DFT results

| Compound | Symmetry | Theory | Density of states within about 0.4 eV of the Fermi level [states/eV per atom] |
|---|---|---|---|
| Nb₇Mo₅ | Cmmm, No. 65 | r2SCAN+rVV10 | 0.805 |